{"compound": "α-cristobalite SiO2(101) with 4.9 NH2 per nm²", "system": "etch step (*O)SiF3 + HF(g) + NH3(g) → *OH + NH3(g) + SiF4(g) (HF breaking the last Si-O back bond, with NH3 as the proton's relay; once the site has reacted with 2 HF), 1.63 nm² cell", "method": "HSE06-D3(BJ)//r2SCAN+rVV10 with a ωB97M-V cluster correction", "remark": "not checked against measurements; the surface is metastable, as it has a lower form", "co-adsorption energy of the two reactant molecules (negative if bound) [eV]": -1.13, "net energy change from isolated reactants to isolated products [eV]": 0.31, "ΔE_rxn from isolated reactants to adsorbed products (before desorption) [eV]": -0.82}